- LuSF in R-3m, no. 166: HSE06 ε_∞ 4.36, index of refraction 2.09, birefringence Δn 0.011, below-bandgap Fresnel reflectance 0.124, electronic polarizability 6.92 Å³ per formula unit